Simulation summary

Formula, Space group, Method, Result
YTiSi3, P63/mmc, r²SCAN, elastic constant (C11) 212 GPa; elastic constant (C12) 91.4 GPa; elastic constant (C13) 53.3 GPa; elastic constant (C33) 189 GPa; elastic constant (C44) 66.0 GPa
hexagonal Y6AlTe2, P-62m, r2SCAN+rVV10, computed band gap 0.00 eV